Calculated properties

r2SCAN meta-GGA predicts that KNb2O4 (Pmm2) has a D_calc of 4.71 g/cm^3, a ΔE vs. competing phases of 34 meV atom⁻¹, an energy of cohesion of 6.17 eV/atom and a D(EF) of 0.30 per eV per atom.

r2SCAN meta-GGA predicts that LiLu2Pd (Fm-3m) has a D_calc of 9.30 g/cm^3, an energy of cohesion of 4.02 eV/atom and a D(EF) of 0.788 per eV per atom.